Calculated properties

Crystal & Space group & System & Method & Work function φ [eV] \\
\hline
Ni$_{8}$In & No. 139 & (1 0 0)-oriented surface, 7.6-Å-thick slab & PBEsol & 4.54 \\